reaction Rh(CH2CHCHCH2)(Cp)* → Rh(CH2CHCCH2)(Cp)* + H* on Rh(211) precovered with 7.9 NH per nm², A = 1.78 nm² / harmonic transition-state theory on RPBE//rev-vdW-DF2 (remark: may be too fast, as any rise to the separated fragments isn't counted; the reactant is unbound in this method, so this means little) / log10 k$_f$(200 °C) in s⁻¹ -11.2 / log10 k$_f$(300 °C) in s⁻¹ -7.1 / log10 k$_f$(400 °C) in s⁻¹ -4.3
loss of one H atom from adsorbed CH$_3$CHCH to the surface, forming CH$_3$CCH* and H*, on Al-terminated NiAl(100) / harmonic transition-state theory on r2SCAN+rVV10//rev-vdW-DF2 (remark: the same calculation in rev-vdW-DF2 missed its lab check on barriers) / log10 k$_f$(200 °C) in s⁻¹ 10.3 / log10 k$_f$(300 °C) in s⁻¹ 10.8 / log10 k$_f$(400 °C) in s⁻¹ 11.2 / log10(k$_{rev}$/s⁻¹) at 300 °C, per site at unit coverages 7.1